Simulation summary

- trigonal Ga$_2$BP$_3$ in P3m1: r2SCAN aggregate shear-wave velocity V$_S$ 4.184 km/s, Θ$_D$ (elastic) 530.6 K
- GaAlN2 in Pmn21: PBE aggregate shear-wave velocity V$_S$ 4.892 km/s, Θ$_D$ (elastic) 722.5 K
- open-framework Si (Si24): PBEsol aggregate shear-wave velocity V$_S$ 4.631 km/s, Θ$_D$ (elastic) 550.7 K [experimental value: Si (Fd-3m): transverse speed of sound = 5.39 km/s (single crystal), Debye temperature = 647 K (calorimetric, low-temperature limit, T to 0 K)]
- orthorhombic TiZrGe in Cmcm: r2SCAN aggregate shear-wave velocity V$_S$ 3.286 km/s, Θ$_D$ (elastic) 412.5 K
- hexagonal ZnTe in P6$_4$22: PBEsol aggregate shear-wave velocity V$_S$ 2.134 km/s, Θ$_D$ (elastic) 242.2 K [experimental value: ZnTe (F-43m): Debye temperature = 223 K]
- monoclinic Ta$_2$VC$_3$ in C2/c: PET-OMat-S (machine-learned potential) aggregate shear-wave velocity V$_S$ 3.871 km/s, Θ$_D$ (elastic) 581.8 K
- Ge-I: PBE aggregate shear-wave velocity V$_S$ 2.974 km/s, Θ$_D$ (elastic) 339.2 K [experimental value: transverse speed of sound = 3.18 km/s (298 K, quasi-isotropic), Debye temperature = 378 K (diamond)]
- orthorhombic Pd$_3$Cu in Pmmm: PBEsol aggregate shear-wave velocity V$_S$ 2.202 km/s, Θ$_D$ (elastic) 307.8 K